DFT results

clean (111) surface of rhodium, surface Rh atom (bonded to 9 Rh, and to 2 C of the adsorbate; 0.2 Å above the adsorbate-free surface's top heavy atom) beside the adsorbed product of the step Cu(acac)2 → Cu(acac)* + acac*, coverage 1.01 per nm² by r2SCAN+rVV10 (remark: the product may have lower forms) => d_min(Rh–Rh) 2.69 angstrom, longest Rh-Rh bond distance 2.79 angstrom, shortest surface–adsorbate Rh–C distance 2.15 angstrom, maximum Rh–C bond distance to the adsorbate 2.33 angstrom